DFT results

Ni_Ta in TaSi$_2$(10$\bar{1}$2) (Si-terminated, site depth 0.8 Å)
functional: rev-vdW-DF2
Ni z-coordinate relative to the top atoms of the clean slab (positive towards vacuum): -1.15 angstrom
off-center displacement of Ni: 0.37 angstrom
distance between Ni and the closest Si atom: 2.29 angstrom
Bader charge on Ni: -0.33 e
Δr$_{max}$ (host atoms): 0.74 angstrom

Ni_Nb in NbSi$_2$(10$\bar{1}$2) (Si-terminated, site depth 1.2 Å)
functional: rev-vdW-DF2
Ni z-coordinate relative to the top atoms of the clean slab (positive towards vacuum): -1.56 angstrom
off-center displacement of Ni: 0.45 angstrom
distance between Ni and the closest Si atom: 2.39 angstrom
distance between Ni and the closest Nb atom: 2.86 angstrom
Bader charge on Ni: -0.37 e
Δr$_{max}$ (host atoms): 0.73 angstrom

Ni substituting for one Si atom at a depth of 1.5 Å in Si-terminated CoSi$_2$(111)
functional: rev-vdW-DF2
Ni z-coordinate relative to the top atoms of the clean slab (positive towards vacuum): -1.38 angstrom
off-center displacement of Ni: 0.08 angstrom
distance between Ni and the closest Co atom: 2.31 angstrom
distance between Ni and the closest Si atom: 2.54 angstrom
Bader charge on Ni: -0.05 e
Δr$_{max}$ (host atoms): 0.10 angstrom

Ni_Pt in PtSi(011) (Si-terminated, site depth 4.0 Å), shortest axis b, longest axis c
functional: rev-vdW-DF2
Ni z-coordinate relative to the top atoms of the clean slab (positive towards vacuum): -3.99 angstrom
off-center displacement of Ni: 0.04 angstrom
distance between Ni and the closest Si atom: 2.32 angstrom
distance between Ni and the closest Pt atom: 2.82 angstrom
Bader charge on Ni: -0.24 e
Δr$_{max}$ (host atoms): 0.14 angstrom

one Ni atom filling a single Co vacancy 0.9 Å beneath the Co/Si-terminated (100) facet of CoSi
functional: rev-vdW-DF2
Ni z-coordinate relative to the top atoms of the clean slab (positive towards vacuum): -0.82 angstrom
off-center displacement of Ni: 0.05 angstrom
distance between Ni and the closest Si atom: 2.35 angstrom
distance between Ni and the closest Co atom: 2.66 angstrom
Bader charge on Ni: -0.35 e
Δr$_{max}$ (host atoms): 0.07 angstrom